Computed values

## neutral Xe atom interacting with a neutral Ba atom in vacuum, lowest electronic state found, unrestricted calculation
scalar-relativistic r2SCAN results
net number of unpaired spins at a separation of 1.5 Å: 4
net number of unpaired spins at a separation of 1.6 Å: 4
net number of unpaired spins at a separation of 1.8 Å: 0.00
net number of unpaired spins at a separation of 2 Å: 0.00
net number of unpaired spins at a separation of 2.2 Å: 0.00
net number of unpaired spins at a separation of 2.4 Å: 0.00